Simulation summary

Formula & Space group & Functional & Reflectance (450 nm) [%] & Reflectance (550 nm) [%] & Reflectance (633 nm) [%] & Reflectance (650 nm) [%] \\
\hline
Co2AsTe & P-6m2 & r²SCAN & 44 & 58 & 59 & 59 \\
Ca3Zn8Sn3 & Immm & r²SCAN & 63 & 63 & 65 & 66 \\
Y2Pd3GaSn4 & P-4m2 & r²SCAN & 53 & 54 & 54 & 53 \\
Y2RuPd & Fm-3m & r²SCAN & 40 & 50 & 58 & 60 \\
BaSrNb2O6 & P4/mmm & r²SCAN & 6 & 5 & 79 & 82 \\
ScPt2Au & I-4m2 & r²SCAN & 53 & 52 & 48 & 49 \\
1T-vanadium diselenide & - & r2SCAN+rVV10 & 32 & 44 & 47 & 47 \\
La3IrPd & C2/m & r²SCAN & 39 & 42 & 48 & 49 \\
Mg5IrAg & P4/mmm & r²SCAN & 57 & 63 & 71 & 72 \\
Sc6PdTe2 & P-62m & r²SCAN & 41 & 44 & 53 & 53 \\
TaNb6W5 & Immm & r²SCAN & 53 & 54 & 57 & 58 \\
Zr4N & Pm-3m & r²SCAN & 52 & 54 & 55 & 56 \\
CaCuAg2Al2 & Cmmm & r²SCAN & 53 & 57 & 59 & 61 \\
HfRu4Al3 & Pmmm & r²SCAN & 41 & 36 & 33 & 33 \\
Y2Pd2Cu3 & C2/m & r²SCAN & 49 & 51 & 62 & 63 \\
LaY2Ag4Sn4 & Immm & r²SCAN & 52 & 49 & 49 & 48 \\